At the Boltzmann transport at a constant relaxation time (r2SCAN's bands fitted to HSE06's, with spin-orbit coupling) level, Sb₂Te₃ (Pnma, #62) (temperature: 600, bands: hse06, doping: 19) shows a S (p = 10¹⁹ cm⁻³, T = 600 K, constant τ) of 291 μV/K, a m*_cond (10¹⁹ holes/cm³, 600 K) of 0.35 m₀, a Nv*K* (p-type, 10¹⁹ cm⁻³, 600 K) of 1.6, a (S²σ)_max for hole doping (CRTA, τ = 10 fs, T = 600 K) of 13.2 μW/(cm K²), a best-axis power factor S²σ at optimal hole doping at 600 K for a relaxation time of 10 fs of 17.2 μW/(cm K²) and a p-type power factor anisotropy at 600 K (best-axis peak over worst-axis value at the same doping) of 1.5. According to Boltzmann transport at a constant relaxation time (r2SCAN's bands fitted to HSE06's, with spin-orbit coupling), ZnSb₂ (P2₁/c, #14) (temperature: 600, bands: hse06, doping: 19) has a S (p = 10¹⁹ cm⁻³, T = 600 K, constant τ) of 325 μV/K, a m*_cond (10¹⁹ holes/cm³, 600 K) of 0.30 m₀, a Nv*K* (p-type, 10¹⁹ cm⁻³, 600 K) of 3.0, a (S²σ)_max for hole doping (CRTA, τ = 10 fs, T = 600 K) of 16.7 μW/(cm K²), a best-axis power factor S²σ at optimal hole doping at 600 K for a relaxation time of 10 fs of 37.1 μW/(cm K²) and a p-type power factor anisotropy at 600 K (best-axis peak over worst-axis value at the same doping) of 15.6.